Simulation summary

MgHfNiZn (space group #216) by LDA (remark: doubtful: it includes the strain energy of another functional's geometry) → E$_{form}$ -0.3 eV atom⁻¹
As$_2$PS$_6$ (space group #162) by HSE06+D3(BJ) (remark: doubtful: it includes the strain energy of another functional's geometry) → E$_{form}$ -0.1 eV atom⁻¹
Hf3GeCN (space group P-3m1) by r2SCAN+SOC → E$_{form}$ -1.2 eV atom⁻¹
Mg$_4$SeTe$_3$ (space group #38) by PBEsol+D3(BJ) (remark: doubtful: it includes the strain energy of another functional's geometry) → E$_{form}$ -0.8 eV atom⁻¹